DFT results

surface step [CH₃][N]1[Si]2[N]([CH₃])[C]12[CH₃]* → cyclo[C(CH₃)(NCH₃)N(CH₃)Si]* on Ni(111); RPBE//rev-vdW-DF2 (remark: further bonds break past the saddle; the top lies below the separated reactants or products); E_a from the adsorbed reactant: 0.66 eV
hydroxylated rutile SnO2(110), with 4.7 terminal OH and 4.7 bridging OH per nm², ordered monolayer of the silanetriol C18H40O3Si (O-H* + R-Si(OH)3 → O-Si(OH)2R* + H2O, R = octadecyl), 3.11 molecules per nm², 2 per cell; rev-vdW-DF2 (remark: not checked against measurements; sensitive to the slab's thickness; the silanes aren't cross-linked); average reaction energy per adsorbate (uncoated surface and gas as reference, negative = favourable): -1.83 eV; grafting energy per unit area from the vapour onto the ungrafted surface (negative = favourable): -5.7 eV/nm²
metathesis reaction TiF₄ + In(CH₃)₃ → Ti(CH₃)F₃ + In(CH₃)₂F in the gas phase; transition-state theory with Eckart tunneling on ωB97M-V//ωB97X-D3(BJ) (remark: not checked against measurements; a lower saddle may exist; overstated, as the saddle lies below the reactants); log10 of the ratio of reaction rate to collision rate at 100 °C in the high-pressure limit: -8.6; log10 of the ratio of reaction rate to collision rate at 200 °C in the high-pressure limit: -6.8; log10 of the ratio of reaction rate to collision rate at 300 °C in the high-pressure limit: -6.2; log10 of the ratio of reaction rate to collision rate at 400 °C in the high-pressure limit: -6.0
the reaction Si2H6* + Cl* → SiH3SiH2* + HCl* on Si-terminated CoSi2(111) precovered with 9.0 Cl per nm², 1.12 nm² cell; RPBE//rev-vdW-DF2 (remark: not checked against measurements; the surface itself rearranges; the layer rearranges into a higher form than its reference, and a lower one may exist; an adsorbed state may be short-lived; may include a further rebuilding of the surface); reaction energy with each species adsorbed separately: 1.69 eV
hafnon (HfSiO₄), Si-Si pair (Si_Hf–Si_Hf), charge +3, spin 3/2, about C1 symmetry, nucleus: Si with 4 O at 1.60 to 1.67 Å, part of the defect, 4.03 Å from the atom with the most spin; r2SCAN on HSE06 geometries (remark: the isotropic part lacks core polarization); isotropic hyperfine constant a(²⁹Si): 0.15 MHz; anisotropic part b of the silicon-29 hyperfine interaction (where A∥ = a + 2b): -0.16 MHz
Pt(111) (clean surface), ordered monolayer of the phosphonic acid C12H27O3P (R-PO(OH)2 → RPO3* + H2, R = dodecyl), 3.75 molecules per nm², 1 per cell; r2SCAN+rVV10 on rev-vdW-DF2 geometries (remark: this kind of calculation missed its lab check; such changes were mostly too negative); work function difference (coated minus uncoated): -1.32 eV
amorphous multicomponent oxide with In, Ga and Zn cations in a mole ratio of 10:1:1, In atom (bonded to 5 O at 2.12 to 2.18 Å), defect-free, quenched sample 6; HSE06 on r2SCAN geometries (remark: such values missed their lab check, which had only other elements; a learned potential made the glass); indium-115 quadrupolar coupling C_Q: 314 MHz
4H-SiC (space group P63mc), Ti on Si's site next to a vacancy of Si, in its lowest form at each charge; HSE06 (remark: not checked against measurements); lowest principal value of the defect elastic dipole, q = -2, Fermi energy at the valence-band maximum (expansion positive): 7.5 eV; second-largest principal value of the elastic dipole tensor P_ij at q = -2 with the Fermi level at the valence band edge (positive sign for expansion): 11.4 eV; maximum principal elastic dipole, charge -2, E_F − E_VBM = 0 (positive for expansion): 16.5 eV
aqueous [Pd(C2H6NO)(H2O)2]⁺, square planar, singlet, ligand bound by 1 alcohol O and 1 amine N; ligand, in any protonation state: ethanolamine; ωB97M-V/SMD//B3LYP-D4 with no outer waters; IAO-derived charge on the palladium atom: 0.92 e; intrinsic atomic orbital charge on the ethanolamine ligand: -0.24 e; ⟨q_IAO⟩ of the H₂O ligands: 0.16 e; partial charge on the most positive H atom from intrinsic atomic orbital analysis: 0.445 e
HfZrO₄ (space group Pc), N substituting for O (N_O), on the O site with 2 Hf + 2 Zr neighbours at a mean 2.19 Å, and after taking an electron on the O site with 2 Hf + 2 Zr neighbours at a mean 2.19 Å, net spin 0 μB at charge +5 and 1 μB at charge +4, in a metastable form at charge +4; HSE06 (remark: it has rearranged away from the named sites; one charge is never the lowest (negative U); an unsure charge correction; a lower structure may be missing; such energies were too low in their lab check); vertical luminescence energy for conduction-band electron capture, initial defect charge +5: 0.53 eV; vertical defect-to-conduction-band transition energy, initial charge +4: 3.09 eV
alpha-Si₃N₄, Al at an interstitial site (Alᵢ); DD-RSH-CAM; Al–N nearest-neighbour bond length for charge -5: 1.81 Å
amorphous In-Ga oxide (In:Ga = 1:2), Ga atom (bonded to 4 O; 3.91 Å from the defect) at an O vacancy holding one H (charge +1; as H on metal; the missing O was bonded to 1 In and 2 Ga; nearest metals Ga at 1.9 Å, In at 2.2 Å, Ga at 2.3 Å, Ga at 3.1 Å and Ga at 3.7 Å); r2SCAN (remark: not checked against measurements; a learned potential made the glass; without the cell's charged background, about 0.2 eV higher per unit of positive charge; with the core hole its sign may differ); Ga 1s BE shift (initial state only) vs. mean Ga BE of the defect-free film: 0.24 eV; defect-induced initial-state shift in the Ga 1s binding energy of the same atom: 0.03 eV
ZrSi₂ (space group Cmcm), He at an interstitial site (Heᵢ), under 1 bar of He, if no compound forms; r2SCAN (remark: not checked against measurements); log₁₀ solubility of He (He/host atomic ratio) at 100 °C: -49.9; log₁₀ solubility of He (He/host atomic ratio) at 400 °C: -30.8; log₁₀ solubility of He (He/host atomic ratio) at 800 °C: -21.9
amorphous In-Ga oxide (In:Ga = 2:1), Ga atom (bonded to 5 O; 3.75 Å from the defect) at an O vacancy holding one H (charge +1; as H on metal; the missing O was bonded to 4 In; nearest metals In at 2.2 Å, In at 2.2 Å, In at 2.4 Å, In at 2.6 Å and In at 3.6 Å); r2SCAN (remark: such values missed their lab check; a learned potential made the glass); ⁷¹Ga quadrupolar coupling constant C_Q: 11.8 MHz; quadrupole asymmetry parameter η: 0.56
amorphous multicomponent oxide with In, Ga and Zn cations in a mole ratio of 1:1:2, O atom (bonded to 2 In and 2 Zn at 1.95 to 2.45 Å), defect-free, quenched sample 7; HSE06 on r2SCAN geometries (remark: such values missed their lab check; a learned potential made the glass); C_Q(¹⁷O): -2.62 MHz
[Cr(NO₃)₂(H₂O)₄]⁺ cation in water, octahedral, quartet, ligand bound by 2 O; ligand, in any protonation state: nitrate; B3LYP-D4/C-PCM with no outer waters; highest normal-mode frequency (harmonic): 3785 cm-1
C_O defect near the interface between amorphous SiO₂ and the amorphous InGaZnO₄ beneath it, 1.2 Å into the amorphous SiO2 from interface 1; TASK (remark: one site in one model; a metastable level in HSE06; the same calculation in HSE06 missed its lab check); Fermi level above the amorphous InGaZnO₄ VBM at which charge states +1 and 0 have equal formation energy: 1.06 eV; Fermi level above the amorphous InGaZnO₄ VBM at which charge states 0 and -1 have equal formation energy: 1.91 eV
the aqueous oxidation of the Si-Ge bond of Si(GeH3)(SiH3)(OH)-GeH3 (a cluster model of SiGe) by peracetic acid, 3 further explicit waters, etchant at 1 mol/L, multistep oxidation; PBE0-D3(BJ)/SMD//B3LYP-D4 (remark: this method missed its lab check; ωB97M-V's barriers for Ge and SiGe are far above those from measured etch rates); Gibbs free energy barrier at 25 °C (largest rise from the reactants or any preceding minimum): 78.0 kJ mol⁻¹; log10(k_Eyring/s⁻¹) per bond at 25 °C with 1 mol/L etchant: -0.9
Ga₃AlP₄ (space group P4̄3m), Mg substituting for Ga (Mg_Ga), an ordered alloy, with the pure elements as reservoirs; r2SCAN with HSE06 band edges (remark: not checked against measurements); defect formation energy E^f for a mid-gap Fermi level: 0.12 eV; defect charge state q (E_F at midgap): -1 e
the gas-phase dissociation TePhCl⁻ → TePh⁻ + Cl; ωB97M-V//ωB97X-D3(BJ) (remark: not checked against measurements); energy of dissociation at 0 K: 2.20 eV
polar o-Hf₀.₇₅Zr₀.₂₅O₂ with 6.25% of the cations replaced by Si, stress-free, one quasi-random Hf23Zr7Si2O64 cell, single domain, axis 1 the long one and 3 along the polarization as counted from fluorite; LDA (remark: not checked against measurements); film piezoelectric modulus d33,f under substrate clamping, along c: -4.91 pm/V
reactant complex of the gas-phase abstraction Ir(EtCp)(CO)2 + NH2 → Ir(cyclo[C(CHCH3)CHCHCHCH])(CO)2 + NH3, doublet; ωB97X-D3(BJ); S − ΣS(free reactants) at 298 K, 1 bar: -123.9 J/(mol K); r(Ir–N) for the extra bond linking the two reactants: 3.17 Å; Ir-N Mayer bond order (extra bond between the reactants): 0.13; net Hirshfeld charge on the first reactant moiety: 0.05 e; total spin population on the atoms of the first reactant: 0.10
zinc-blende GaP, Si-vacancy pair (Si_Ga–V_Ga), in its lowest form at each charge; HSE06 (remark: the spin is unsure; not checked against measurements); minimum principal component of the elastic dipole tensor for q = 0 (positive = expansive): -9.5 eV; intermediate principal elastic dipole component, charge 0 (sign convention: positive = expansive): -8.9 eV; elastic dipole tensor, max. principal value (q = 0, > 0 for expansion): -2.6 eV
reaction Ru(MeCp)2* → Ru(MeCp)* + (MeCp)* on Ru(0001) precovered with 7.5 O per nm², 1.59 nm² cell; r2SCAN+rVV10//rev-vdW-DF2 (remark: the same calculation in rev-vdW-DF2 missed its lab check on clean surfaces' barriers; DFT didn't follow the whole path); E_a from the adsorbed reactant: 1.96 eV; transition-state energy referenced to the vapour-phase reactant: 0.30 eV
tetragonal MoSi₂(110) surface (Mo/Si-terminated) containing one Sn-on-Si point defect at a depth of 2.3 Å; rev-vdW-DF2; Sn height above the topmost atoms of the clean surface: -2.20 Å; off-site displacement of Sn: 0.08 Å; nearest Sn–Mo separation: 2.66 Å; nearest Sn–Si separation: 2.67 Å; Bader charge on Sn: 0.20 e; largest host-lattice atomic displacement u_max: 0.24 Å
amorphous Ga-Zn oxide (Ga:Zn = 5:1), O atom (bonded to 3 Ga; 3.43 Å from the defect) at interstitial H (charge -1; as a hydroxyl; nearest metals Ga at 2.4 Å, Zn at 2.5 Å, Zn at 2.5 Å, Ga at 2.6 Å and Ga at 2.7 Å); r2SCAN (remark: not checked against measurements; a learned potential made the glass; metals trap two of the electrons; includes a lasting rearrangement of the glass; without the cell's charged background, about 0.2 eV higher per unit of positive charge; with the core hole its sign may differ); O 1s BE shift (initial state only) vs. mean O BE of the defect-free film: 0.09 eV; defect-induced initial-state shift in the O 1s binding energy of the same atom: -0.42 eV
amorphous In-Zn oxide (In:Zn = 1:2), O atom (bonded to 1 In and 3 Zn; 2.77 Å from the defect) at interstitial H (charge -1; as H on metal; nearest metals In at 1.9 Å, In at 2.0 Å, Zn at 2.8 Å, In at 2.9 Å and Zn at 3.1 Å); LAK on r2SCAN geometries (remark: such values missed their lab check; a learned potential made the glass; usually not the lowest form at this charge); C_Q(¹⁷O): -1.97 MHz
theta-Al₂O₃, Ga-Hf pair (Ga_Al–Hf_Al), charge 0, spin 1/2, on the Al site with 4 O at a mean 1.77 Å and the Al site with 6 O at a mean 1.93 Å, about C1 symmetry, nucleus: O with 2 Al at 1.76 to 1.80 Å and 1 Ga at 1.87 Å, 3.24 Å from the atom with the most spin; PBEsol on HSE06 geometries (remark: this charge is never the stable one); ¹⁷O isotropic hyperfine coupling constant: -148 MHz; ¹⁷O anisotropic hfi parameter (A∥ − a)/2: -15.3 MHz; electric quadrupole interaction constant eQV_zz/h of O-17: 4.03 MHz; Voronoi spin population of the atom: 0.113 electrons
Si-I, S-H pair (S_Si–Hᵢ), charge 0, spin 1/2, about C3v symmetry, nucleus: Si with 1 H at 1.52 Å and 3 Si at 2.33 Å, 4.53 Å from the atom with the most spin; r2SCAN on HSE06 geometries (remark: the cell is far too small for this state; the isotropic part lacks core polarization); isotropic hyperfine constant a(²⁹Si): -32.3 MHz; anisotropic part b of the silicon-29 hyperfine interaction (where A∥ = a + 2b): -0.20 MHz
amorphous Ga-Zn oxide (Ga:Zn = 1:5), H atom (of a hydroxyl; nearest O at 0.987 and 1.73 Å; its O has Zn at 2.01 Å (which has 4 O), Zn at 2.04 Å (4 O), Zn at 2.24 Å (5 O)) at interstitial H (charge -1; as a hydroxyl; nearest metals Zn at 2.3 Å, Zn at 2.3 Å, Ga at 2.4 Å, Zn at 2.4 Å and Zn at 2.6 Å); LAK on r2SCAN geometries (remark: such values missed their lab check, which had only other elements; a learned potential made the glass; it may ionize in a larger cell; metals trap two of the electrons, and in HSE06 such forms are almost never as stable as charge +1); electric quadrupole coupling constant C_Q of the ²H nucleus: 0.220 MHz; quadrupole asymmetry parameter η: 0.09
SiF₃N(CH₃)₂_ad → SiF₂N(CH₃)₂_ad + F_ad on RhSi(011) (MnP-type, Si-terminated, axes b < a < c); harmonic transition-state theory on optB88-vdW//rev-vdW-DF2 (remark: the same calculation in rev-vdW-DF2 missed its lab check on barriers; the saddle is mainly another motion than the bond's breaking); log10 of the reactive sticking coefficient at 300 °C: -0.4
reaction AlH(Me-amd)* → Al(Me-amd)* + H* on Cu(111), Me-amd: N,N'-dimethylacetamidinate; rev-vdW-DF2; Al-H bond length in the transition state (breaking bond): 1.95 Å; absolute value of the transition-state imaginary frequency, frozen slab: 242 cm-1; net Bader charge of the adsorbate at the transition state: 0.70 e; ZPE correction to the forward barrier: -0.06 eV